Simulation summary

With scalar-relativistic r2SCAN, we obtain for the F + In system (two neutral atoms in free space) (lowest electronic state found, spin-unrestricted) a total spin squared ⟨S²⟩ at an interatomic distance of 0.2 Å of 2.01, a total spin squared ⟨S²⟩ at an interatomic distance of 0.25 Å of 2.01, a total spin squared ⟨S²⟩ at an interatomic distance of 0.3 Å of 2.01, a total spin squared ⟨S²⟩ at an interatomic distance of 0.35 Å of 2.01, a total spin squared ⟨S²⟩ at an interatomic distance of 0.4 Å of 2.02 and a total spin squared ⟨S²⟩ at an interatomic distance of 0.45 Å of 2.03.
With scalar-relativistic r2SCAN, we obtain for the H + Mn system (two neutral atoms in free space) (lowest electronic state found, spin-unrestricted) a total spin squared ⟨S²⟩ at an interatomic distance of 0.05 Å of 6.02, a total spin squared ⟨S²⟩ at an interatomic distance of 0.07 Å of 6.02, a total spin squared ⟨S²⟩ at an interatomic distance of 0.1 Å of 6.02, a total spin squared ⟨S²⟩ at an interatomic distance of 0.125 Å of 6.02, a total spin squared ⟨S²⟩ at an interatomic distance of 0.15 Å of 6.02 and a total spin squared ⟨S²⟩ at an interatomic distance of 0.2 Å of 6.02.
Calculations on the H + Ag system (two neutral atoms in free space) (lowest electronic state found, spin-unrestricted) with scalar-relativistic r2SCAN yield a total spin squared ⟨S²⟩ at an interatomic distance of 0.6 Å of 0.00, a total spin squared ⟨S²⟩ at an interatomic distance of 0.7 Å of 0.00, a total spin squared ⟨S²⟩ at an interatomic distance of 0.8 Å of 0.00, a total spin squared ⟨S²⟩ at an interatomic distance of 0.9 Å of 0.00, a total spin squared ⟨S²⟩ at an interatomic distance of 1 Å of 0.00 and a total spin squared ⟨S²⟩ at an interatomic distance of 1.1 Å of 0.00.
With scalar-relativistic r2SCAN, we obtain for the Ni + Zr system (two neutral atoms in free space) (lowest electronic state found, spin-unrestricted) a total spin squared ⟨S²⟩ at an interatomic distance of 1.2 Å of 2.33, a total spin squared ⟨S²⟩ at an interatomic distance of 1.3 Å of 2.01, a total spin squared ⟨S²⟩ at an interatomic distance of 1.4 Å of 2.02, a total spin squared ⟨S²⟩ at an interatomic distance of 1.5 Å of 2.01, a total spin squared ⟨S²⟩ at an interatomic distance of 1.6 Å of 2.01 and a total spin squared ⟨S²⟩ at an interatomic distance of 1.8 Å of 2.01.
Calculations on the S + Cs system (two neutral atoms in free space) (lowest electronic state found, spin-unrestricted) with scalar-relativistic r2SCAN yield a total spin squared ⟨S²⟩ at an interatomic distance of 0.6 Å of 0.76, a total spin squared ⟨S²⟩ at an interatomic distance of 0.7 Å of 3.76, a total spin squared ⟨S²⟩ at an interatomic distance of 0.8 Å of 3.76, a total spin squared ⟨S²⟩ at an interatomic distance of 0.9 Å of 3.76, a total spin squared ⟨S²⟩ at an interatomic distance of 1 Å of 0.75 and a total spin squared ⟨S²⟩ at an interatomic distance of 1.1 Å of 0.75.
With scalar-relativistic r2SCAN, we obtain for the Y + I system (two neutral atoms in free space) (lowest electronic state found, spin-unrestricted) a total spin squared ⟨S²⟩ at an interatomic distance of 0.8 Å of 0.00, a total spin squared ⟨S²⟩ at an interatomic distance of 0.9 Å of 0.00, a total spin squared ⟨S²⟩ at an interatomic distance of 1 Å of 0.00, a total spin squared ⟨S²⟩ at an interatomic distance of 1.1 Å of 0.00, a total spin squared ⟨S²⟩ at an interatomic distance of 1.2 Å of 2.01 and a total spin squared ⟨S²⟩ at an interatomic distance of 1.3 Å of 2.23.
Calculations on the Mg + Ba system (two neutral atoms in free space) (lowest electronic state found, spin-unrestricted) with scalar-relativistic r2SCAN yield a total spin squared ⟨S²⟩ at an interatomic distance of 0.2 Å of 2.00, a total spin squared ⟨S²⟩ at an interatomic distance of 0.25 Å of 2.00, a total spin squared ⟨S²⟩ at an interatomic distance of 0.3 Å of 2.00, a total spin squared ⟨S²⟩ at an interatomic distance of 0.35 Å of 2.01, a total spin squared ⟨S²⟩ at an interatomic distance of 0.4 Å of 2.01 and a total spin squared ⟨S²⟩ at an interatomic distance of 0.45 Å of 2.01.
Calculations on the Ne + Sc system (two neutral atoms in free space) (lowest electronic state found, spin-unrestricted) with scalar-relativistic r2SCAN yield a total spin squared ⟨S²⟩ at an interatomic distance of 1.5 Å of 0.79, a total spin squared ⟨S²⟩ at an interatomic distance of 1.6 Å of 0.81, a total spin squared ⟨S²⟩ at an interatomic distance of 1.8 Å of 0.88, a total spin squared ⟨S²⟩ at an interatomic distance of 2 Å of 0.96, a total spin squared ⟨S²⟩ at an interatomic distance of 2.2 Å of 1.22 and a total spin squared ⟨S²⟩ at an interatomic distance of 2.4 Å of 1.23.
Calculations on the V + Ni system (two neutral atoms in free space) (lowest electronic state found, spin-unrestricted) with scalar-relativistic r2SCAN yield a total spin squared ⟨S²⟩ at an interatomic distance of 1.8 Å of 3.96 and a total spin squared ⟨S²⟩ at an interatomic distance of 2 Å of 4.25.
Calculations on an isolated pair of neutral Zn and La atoms (lowest electronic state found, spin-unrestricted) with scalar-relativistic r2SCAN yield a total spin squared ⟨S²⟩ at an interatomic distance of 0.7 Å of 3.76, a total spin squared ⟨S²⟩ at an interatomic distance of 0.8 Å of 3.79, a total spin squared ⟨S²⟩ at an interatomic distance of 0.9 Å of 0.77, a total spin squared ⟨S²⟩ at an interatomic distance of 1 Å of 0.77, a total spin squared ⟨S²⟩ at an interatomic distance of 1.1 Å of 0.77 and a total spin squared ⟨S²⟩ at an interatomic distance of 1.2 Å of 0.77.
With scalar-relativistic r2SCAN, we obtain for the Pd + Xe system (two neutral atoms in free space) (lowest electronic state found, spin-unrestricted) a total spin squared ⟨S²⟩ at an interatomic distance of 0.35 Å of 0.00, a total spin squared ⟨S²⟩ at an interatomic distance of 0.4 Å of 0.00, a total spin squared ⟨S²⟩ at an interatomic distance of 0.45 Å of 0.00, a total spin squared ⟨S²⟩ at an interatomic distance of 0.5 Å of 2.00, a total spin squared ⟨S²⟩ at an interatomic distance of 0.6 Å of 2.00 and a total spin squared ⟨S²⟩ at an interatomic distance of 0.7 Å of 1.01.
With scalar-relativistic r2SCAN, we obtain for the Al + Sc system (two neutral atoms in free space) (lowest electronic state found, spin-unrestricted) a total spin squared ⟨S²⟩ at an interatomic distance of 0.15 Å of 2.01, a total spin squared ⟨S²⟩ at an interatomic distance of 0.2 Å of 2.00, a total spin squared ⟨S²⟩ at an interatomic distance of 0.25 Å of 2.00, a total spin squared ⟨S²⟩ at an interatomic distance of 0.3 Å of 2.00, a total spin squared ⟨S²⟩ at an interatomic distance of 0.35 Å of 0.00 and a total spin squared ⟨S²⟩ at an interatomic distance of 0.4 Å of 0.00.
With scalar-relativistic r2SCAN, we obtain for the Cr + Pd system (two neutral atoms in free space) (lowest electronic state found, spin-unrestricted) a total spin squared ⟨S²⟩ at an interatomic distance of 0.25 Å of 2.00, a total spin squared ⟨S²⟩ at an interatomic distance of 0.3 Å of 0.00, a total spin squared ⟨S²⟩ at an interatomic distance of 0.35 Å of 0.00, a total spin squared ⟨S²⟩ at an interatomic distance of 0.4 Å of 2.01, a total spin squared ⟨S²⟩ at an interatomic distance of 0.45 Å of 2.01 and a total spin squared ⟨S²⟩ at an interatomic distance of 0.5 Å of 2.02.
With scalar-relativistic r2SCAN, we obtain for an isolated pair of neutral Sb and W atoms (lowest electronic state found, spin-unrestricted) a total spin squared ⟨S²⟩ at an interatomic distance of 0.9 Å of 0.75, a total spin squared ⟨S²⟩ at an interatomic distance of 1 Å of 0.75, a total spin squared ⟨S²⟩ at an interatomic distance of 1.1 Å of 0.75, a total spin squared ⟨S²⟩ at an interatomic distance of 1.2 Å of 0.75, a total spin squared ⟨S²⟩ at an interatomic distance of 1.3 Å of 0.80 and a total spin squared ⟨S²⟩ at an interatomic distance of 1.4 Å of 0.87.
With scalar-relativistic r2SCAN, we obtain for an isolated pair of neutral Fe and Tl atoms (lowest electronic state found, spin-unrestricted) a total spin squared ⟨S²⟩ at an interatomic distance of 0.35 Å of 0.75, a total spin squared ⟨S²⟩ at an interatomic distance of 0.4 Å of 0.76, a total spin squared ⟨S²⟩ at an interatomic distance of 0.45 Å of 0.76, a total spin squared ⟨S²⟩ at an interatomic distance of 0.5 Å of 0.75, a total spin squared ⟨S²⟩ at an interatomic distance of 0.6 Å of 0.76 and a total spin squared ⟨S²⟩ at an interatomic distance of 0.7 Å of 0.77.
Calculations on the Fe + W system (two neutral atoms in free space) (lowest electronic state found, spin-unrestricted) with scalar-relativistic r2SCAN yield a total spin squared ⟨S²⟩ at an interatomic distance of 0.7 Å of 2.37, a total spin squared ⟨S²⟩ at an interatomic distance of 0.8 Å of 2.13, a total spin squared ⟨S²⟩ at an interatomic distance of 0.9 Å of 2.14, a total spin squared ⟨S²⟩ at an interatomic distance of 1 Å of 2.15, a total spin squared ⟨S²⟩ at an interatomic distance of 1.1 Å of 2.07 and a total spin squared ⟨S²⟩ at an interatomic distance of 1.2 Å of 2.01.
Calculations on a neutral Cl atom interacting with a second neutral Cl atom in vacuum (lowest electronic state found, spin-unrestricted) with scalar-relativistic r2SCAN yield a total spin squared ⟨S²⟩ at an interatomic distance of 0.15 Å of 2.00, a total spin squared ⟨S²⟩ at an interatomic distance of 0.2 Å of 2.00, a total spin squared ⟨S²⟩ at an interatomic distance of 0.25 Å of 2.00, a total spin squared ⟨S²⟩ at an interatomic distance of 0.3 Å of 2.00, a total spin squared ⟨S²⟩ at an interatomic distance of 0.35 Å of 0.00 and a total spin squared ⟨S²⟩ at an interatomic distance of 0.4 Å of 0.00.
With scalar-relativistic r2SCAN, we obtain for the Y + Sn system (two neutral atoms in free space) (lowest electronic state found, spin-unrestricted) a total spin squared ⟨S²⟩ at an interatomic distance of 2.2 Å of 0.79, a total spin squared ⟨S²⟩ at an interatomic distance of 2.4 Å of 1.22 and a total spin squared ⟨S²⟩ at an interatomic distance of 2.6 Å of 1.18.
With scalar-relativistic r2SCAN, we obtain for the Fe + Ag system (two neutral atoms in free space) (lowest electronic state found, spin-unrestricted) a total spin squared ⟨S²⟩ at an interatomic distance of 1.3 Å of 3.76, a total spin squared ⟨S²⟩ at an interatomic distance of 1.4 Å of 3.76, a total spin squared ⟨S²⟩ at an interatomic distance of 1.5 Å of 8.78, a total spin squared ⟨S²⟩ at an interatomic distance of 1.6 Å of 8.78, a total spin squared ⟨S²⟩ at an interatomic distance of 1.8 Å of 8.78 and a total spin squared ⟨S²⟩ at an interatomic distance of 2 Å of 4.05.
Calculations on the In + Te system (two neutral atoms in free space) (lowest electronic state found, spin-unrestricted) with scalar-relativistic r2SCAN yield a total spin squared ⟨S²⟩ at an interatomic distance of 1.4 Å of 0.75, a total spin squared ⟨S²⟩ at an interatomic distance of 1.5 Å of 0.75, a total spin squared ⟨S²⟩ at an interatomic distance of 1.6 Å of 0.76, a total spin squared ⟨S²⟩ at an interatomic distance of 1.8 Å of 0.76, a total spin squared ⟨S²⟩ at an interatomic distance of 2 Å of 0.76 and a total spin squared ⟨S²⟩ at an interatomic distance of 2.2 Å of 0.76.
Calculations on the Sn + I system (two neutral atoms in free space) (lowest electronic state found, spin-unrestricted) with scalar-relativistic r2SCAN yield a total spin squared ⟨S²⟩ at an interatomic distance of 1.4 Å of 0.76, a total spin squared ⟨S²⟩ at an interatomic distance of 1.5 Å of 0.76, a total spin squared ⟨S²⟩ at an interatomic distance of 1.6 Å of 0.76, a total spin squared ⟨S²⟩ at an interatomic distance of 1.8 Å of 0.76, a total spin squared ⟨S²⟩ at an interatomic distance of 2 Å of 0.76 and a total spin squared ⟨S²⟩ at an interatomic distance of 2.2 Å of 0.76.
Calculations on the H + Lu system (two neutral atoms in free space) (lowest electronic state found, spin-unrestricted) with scalar-relativistic r2SCAN yield a total spin squared ⟨S²⟩ at an interatomic distance of 0.3 Å of 2.06, a total spin squared ⟨S²⟩ at an interatomic distance of 0.35 Å of 2.04, a total spin squared ⟨S²⟩ at an interatomic distance of 0.4 Å of 2.02, a total spin squared ⟨S²⟩ at an interatomic distance of 0.45 Å of 2.01, a total spin squared ⟨S²⟩ at an interatomic distance of 0.5 Å of 2.02 and a total spin squared ⟨S²⟩ at an interatomic distance of 0.6 Å of 0.00.
With scalar-relativistic r2SCAN, we obtain for the Te + I system (two neutral atoms in free space) (lowest electronic state found, spin-unrestricted) a total spin squared ⟨S²⟩ at an interatomic distance of 1.4 Å of 0.76, a total spin squared ⟨S²⟩ at an interatomic distance of 1.5 Å of 0.76, a total spin squared ⟨S²⟩ at an interatomic distance of 1.6 Å of 0.76, a total spin squared ⟨S²⟩ at an interatomic distance of 1.8 Å of 0.76, a total spin squared ⟨S²⟩ at an interatomic distance of 2 Å of 0.76 and a total spin squared ⟨S²⟩ at an interatomic distance of 2.2 Å of 0.76.
With scalar-relativistic r2SCAN, we obtain for the F + Si system (two neutral atoms in free space) (lowest electronic state found, spin-unrestricted) a total spin squared ⟨S²⟩ at an interatomic distance of 0.1 Å of 3.75, a total spin squared ⟨S²⟩ at an interatomic distance of 0.125 Å of 3.75, a total spin squared ⟨S²⟩ at an interatomic distance of 0.15 Å of 0.75, a total spin squared ⟨S²⟩ at an interatomic distance of 0.2 Å of 0.76, a total spin squared ⟨S²⟩ at an interatomic distance of 0.25 Å of 0.76 and a total spin squared ⟨S²⟩ at an interatomic distance of 0.3 Å of 0.77.